Simulation summary

## gallium(III) sulfide (Ga2S3) (space group R-3m, No. 166)
r2SCAN+rVV10 results
ρ: 4.15 g cm⁻³
formation energy ΔE_cp relative to the most competing phases: 145 meV per atom
cohesive energy of the solid: 3.73 eV/atom
expt.: Ga2S3 (Cc): density 3.65 g/cm³ (298 K), cohesive energy 3.92 eV per atom (heats of formation)

## BaNb2O6 (space group Pbcn), gap: G0W0
the Bethe-Salpeter equation (on r2SCAN's bands, from G0W0's gap) results
theoretical first bright exciton energy (based on the G0W0 gap): 4.69 eV